First-principles data

* triclinic Ca(H2PO4)2·H2O (P-1, No. 2): r2SCAN+rVV10 average Bader volume of Ca 11.6 Å³, average Bader volume of H 1.5 Å³, average Bader volume of P 2.8 Å³, average Bader volume of O 16.8 Å³
* Pd5AuAs2 (Immm): r2SCAN meta-GGA average Bader volume of Pd 16.2 Å³, average Bader volume of Au 20.4 Å³, average Bader volume of As 15.3 Å³
* Y3InTe (P21/m): r2SCAN+rVV10 average Bader volume of Y 20.7 Å³, average Bader volume of In 43.4 Å³, average Bader volume of Te 41.7 Å³
* tetragonal Ba2TiO3F (P4/nmm, No. 129): r2SCAN+U average Bader volume of Ba 23.6 Å³, average Bader volume of Ti 8.4 Å³, average Bader volume of O 13.9 Å³, average Bader volume of F 15.9 Å³
* orthorhombic PdPt2Cu (Imma, No. 74): r2SCAN meta-GGA average Bader volume of Pd 14.2 Å³, average Bader volume of Pt 16.3 Å³, average Bader volume of Cu 10.8 Å³
* monoclinic Sr6Sb2AsSe (P2_1/c, No. 14): r2SCAN+rVV10 average Bader volume of Sr 23.6 Å³, average Bader volume of Sb 66.5 Å³, average Bader volume of As 48.5 Å³, average Bader volume of Se 44.3 Å³
* orthorhombic GaAlN2 (Pmc2_1, No. 26): r2SCAN meta-GGA average Bader volume of Ga 9.1 Å³, average Bader volume of Al 3.8 Å³, average Bader volume of N 15.3 Å³
* orthorhombic copper cadmium germanium selenide: r2SCAN meta-GGA average Bader volume of Cu 15.4 Å³, average Bader volume of Cd 21.5 Å³, average Bader volume of Ge 16.5 Å³, average Bader volume of Se 29.0 Å³
* monoclinic Rh3Pt4Zn2 (C2/m, No. 12): r2SCAN meta-GGA average Bader volume of Rh 14.3 Å³, average Bader volume of Pt 16.6 Å³, average Bader volume of Zn 10.0 Å³
* monoclinic Na2Mg2(SO4)3 (C2/c, No. 15): r2SCAN meta-GGA average Bader volume of Na 8.6 Å³, average Bader volume of Mg 4.7 Å³, average Bader volume of S 3.4 Å³, average Bader volume of O 16.2 Å³
* rhombohedral IrCu3 (R-3m, No. 166): r2SCAN meta-GGA average Bader volume of Ir 15.4 Å³, average Bader volume of Cu 11.4 Å³
* hexagonal BaMg3Zn2 (P6/mmm, No. 191): r2SCAN meta-GGA average Bader volume of Ba 29.9 Å³, average Bader volume of Mg 12.9 Å³, average Bader volume of Zn 40.8 Å³
* Eu2(CO3)3 (C2): r2SCAN meta-GGA average Bader volume of Eu 15.2 Å³, average Bader volume of C 3.3 Å³, average Bader volume of O 15.4 Å³
* MnNi9Si2 (P4/mmm): r2SCAN meta-GGA average Bader volume of Mn 9.9 Å³, average Bader volume of Ni 10.7 Å³, average Bader volume of Si 10.8 Å³
* MnC6N2H4Br2 (P21): r2SCAN+rVV10 average Bader volume of Mn 11.3 Å³, average Bader volume of C 10.6 Å³, average Bader volume of N 17.2 Å³, average Bader volume of H 5.9 Å³, average Bader volume of Br 37.6 Å³
* Sr2Y2Sn2S (I4/mmm): r2SCAN meta-GGA average Bader volume of Sr 24.1 Å³, average Bader volume of Y 17.4 Å³, average Bader volume of Sn 60.0 Å³, average Bader volume of S 26.2 Å³
* tetragonal TaRu2Pd (P4/mmm, No. 123): r2SCAN meta-GGA average Bader volume of Ta 12.4 Å³, average Bader volume of Ru 15.5 Å³, average Bader volume of Pd 15.3 Å³
* monoclinic Na3In2(PO4)3 (C2/c, No. 15): r2SCAN meta-GGA average Bader volume of Na 8.8 Å³, average Bader volume of In 11.5 Å³, average Bader volume of P 2.8 Å³, average Bader volume of O 15.2 Å³
* rhombohedral Ca2HgOsO6 (R3, No. 146): r2SCAN meta-GGA average Bader volume of Ca 12.0 Å³, average Bader volume of Hg 22.6 Å³, average Bader volume of Os 10.3 Å³, average Bader volume of O 14.7 Å³
* rhombohedral Cs4Na2ScGaF12 (R-3m, No. 166): r2SCAN meta-GGA average Bader volume of Cs 33.3 Å³, average Bader volume of Na 7.9 Å³, average Bader volume of Sc 8.1 Å³, average Bader volume of Ga 6.5 Å³, average Bader volume of F 15.5 Å³
* orthorhombic Np2SnF11 (Ibam, No. 72): r2SCAN+U average Bader volume of Np 17.7 Å³, average Bader volume of Sn 9.0 Å³, average Bader volume of F 14.8 Å³
* Mg5RhAu2 (Pbam): r2SCAN meta-GGA average Bader volume of Mg 6.2 Å³, average Bader volume of Rh 36.5 Å³, average Bader volume of Au 35.9 Å³
* orthorhombic Ti4C2As (Cmcm, No. 63): r2SCAN meta-GGA average Bader volume of Ti 9.9 Å³, average Bader volume of C 13.8 Å³, average Bader volume of As 22.8 Å³
* B2 LaAg: r2SCAN meta-GGA average Bader volume of La 25.0 Å³, average Bader volume of Ag 30.6 Å³
* rhombohedral LaSc(BO3)2 (R-3, No. 148): r2SCAN meta-GGA average Bader volume of La 18.7 Å³, average Bader volume of Sc 8.3 Å³, average Bader volume of B 1.6 Å³, average Bader volume of O 14.7 Å³
* monoclinic K3Y2ScSe6 (C2/m, No. 12): r2SCAN+rVV10 average Bader volume of K 21.1 Å³, average Bader volume of Y 15.2 Å³, average Bader volume of Sc 11.1 Å³, average Bader volume of Se 37.8 Å³
* ScMg4Zr2 (I4/mmm): r2SCAN meta-GGA average Bader volume of Sc 18.4 Å³, average Bader volume of Mg 20.6 Å³, average Bader volume of Zr 29.1 Å³
* triclinic C26H22CuN4O10 (P-1, No. 2): r2SCAN+rVV10 average Bader volume of N 9.7 Å³, average Bader volume of H 5.6 Å³, average Bader volume of Cu 9.5 Å³, average Bader volume of C 10.0 Å³, average Bader volume of O 16.2 Å³
* triclinic C30H22N2O2S4 (P-1, No. 2): r2SCAN+rVV10 average Bader volume of C 9.7 Å³, average Bader volume of H 6.7 Å³, average Bader volume of O 19.4 Å³, average Bader volume of N 10.6 Å³, average Bader volume of S 25.7 Å³
* Y3Os4Si12 (Cmce): r2SCAN meta-GGA average Bader volume of Y 14.2 Å³, average Bader volume of Os 21.8 Å³, average Bader volume of Si 14.7 Å³
* Mn2CoIr (I-4m2): r2SCAN meta-GGA average Bader volume of Mn 10.7 Å³, average Bader volume of Co 11.6 Å³, average Bader volume of Ir 19.4 Å³
* rhombohedral Mn5Co2 (R-3m, No. 166): r2SCAN meta-GGA average Bader volume of Mn 12.4 Å³, average Bader volume of Co 13.7 Å³